HfTiN₂ (space group P6̄m2, hexagonal) by DFT (LDA) (remark: doubtful) → mean magnitude of the group velocity on the Fermi surface 4.338 10⁵ m/s
In4AlP2As3 (space group C2), (100) surface, 14.0 Å film by DFT-PBEsol → conduction band minimum below the vacuum level 3.56 eV